Calculated properties

We ran r²SCAN on S at the Σ9 (114)[1-10] symmetric tilt grain boundary in fcc Rh (substituting for Rh 0.8 Å from the boundary plane, one solute atom per 1.23 nm²) (remark: this method missed its lab check) and found that its segregation energy from substitutional solution in bulk rhodium (negative when the solute is bound) is -1.01 eV.